When Ag₈In₄Ga [Pmm2] is calculated with DFT (r2SCAN), the Ag 4d orbital occupancy per atom is 9.8, the Ag 4d-band center vs. EF (occupied states) is -5.17 eV, the In 5s orbital occupancy per atom is 1.4, the In 5s-band center vs. EF (occupied states) is -5.36 eV, the In 5p orbital occupancy per atom is 2.2 and the In 5p-band center vs. EF (occupied states) is -3.41 eV.